Calculated properties

Sc$_{2}$AlN$_{3}$ [I4/mmm, tetragonal], uniaxial strain ε = +0.75% along [001] / GAM / theoretical band gap: 0.31 eV